| Formula | Space group | Case | Theory | Remark | Substitution energy [eV] |
|---|---|---|---|---|---|
| Au2ZnAt4 | P-42m | Mg-on-Au substitution, 1 in 8 | HSE | doubtful: it includes the strain energy of another functional's geometry | -0.85 |
| monazite-type BiPO4 | - | Si-on-P substitution, 1 in 4 | GGA-PBEsol | - | 1.35 |
| SrMgH4 | Cmc21 | La substituting for Sr, 1 in 8 | r²SCAN | - | 0.64 |
| L21 Co2FeSi | - | Li-on-Si substitution, 1 in 8 | vdW-DF2 | - | -0.32 |
| V2CdBr6 (vanadium cadmium bromide) | - | Ti-on-vanadium substitution in a sheet, 1 in 10 | vdW-DF-cx | doubtful: it includes the strain energy of another functional's geometry | -0.54 |
| ZrPS | C2/m | Te-on-S substitution, 1 in 10 | PET-OMat-S (machine-learned potential) | - | 1.84 |
| antiperovskite Ti3AlC | - | Zn-on-Al substitution, 1 in 8 | HSE | - | 0.44 |
| In7GaAs8 | I-4m2 | Sn substituting for In (site 3 of 3), 1 in 14 | SevenNet-l3i5 (machine-learned potential) | - | 0.54 |
| In5AlP4As2 | Pm | Cd-on-Al substitution, 1 in 4 | GGA-PBEsol | - | 1.43 |
| TaMo3Se8 (tantalum molybdenum selenide) | Imm2 | Nb-on-Mo substitution (site 2 of 2), 1 in 6 | MACE-MPA-0 (machine-learned potential) | doubtful: it includes the strain energy of another functional's geometry | -0.36 |
| CsAlTe2 (cesium aluminum telluride) | C2 | I-on-Te substitution (4-fold site), 1 in 16 | HSE | doubtful: it includes the strain energy of another functional's geometry | 0.97 |
| GaAlNAs | Cm | Sn substituting for Ga (next to 3 N), 1 in 9 | PET-MAD-S 1.6 (machine-learned potential) | - | 1.09 |